Calculated properties

| compound | symmetry | system | theory | remark | result |
|---|---|---|---|---|---|
| monoclinic Gd₃O₃Sb | C2/m | at 10 GPa | GGA-PBEsol | not the ground state | longest distance from Gd to its first shell of neighbours 2.412 Å; change in volume -8.680 % |
| monoclinic gadolinium orthoniobate (GdNbO₄) | C2/c | -1% uniaxial strain along [010] | GGA-PBEsol | - | longest distance from Gd to its first shell of neighbours 2.426 Å; mean transverse strain 0.232 % |